## AgKLiS4Sb in I-4, tetragonal
r2SCAN's bands and phonons, by Fröhlich's formula results
Fröhlich coupling constant α of the more strongly coupled carrier (r2SCAN phonons): 1.9

## LiO2Rb in C2/m, monoclinic
r2SCAN's bands and phonons, by Fröhlich's formula results
Fröhlich coupling constant α of the more strongly coupled carrier (r2SCAN phonons): 9.9

## Ag3TaTe3Se in R3m
r2SCAN's bands and phonons, by Fröhlich's formula results
Fröhlich coupling constant α of the more strongly coupled carrier (r2SCAN phonons): 0.4

## Cs2PtSTe2 in P-1, triclinic
r2SCAN's bands and phonons, by Fröhlich's formula results
Fröhlich coupling constant α of the more strongly coupled carrier (r2SCAN phonons): 3.1